Calculated properties

ZrMoO4 (space group C2/m, no. 12) was studied in r2SCAN+U, where its upper limit of the phonon spectrum equals 782 cm-1, its DOS-weighted average phonon frequency ωav equals 362 cm-1, its Debye temperature θD from the average phonon frequency equals 694 K, its maximum phonon gap equals 31 cm-1, its vibrational energy at 0 K equals 67.3 meV atom⁻¹ and its gravimetric heat capacity at constant volume (298 K) equals 0.455 J g⁻¹ K⁻¹.

Mg5MnSb4 (space group P3m1) was studied in r2SCAN+rVV10, where its root-mean-square displacement of Mg along one axis at 298 K equals 0.141 angstrom, its root-mean-square displacement of Mn along one axis at 298 K equals 0.132 angstrom and its root-mean-square displacement of Sb along one axis at 298 K equals 0.121 angstrom.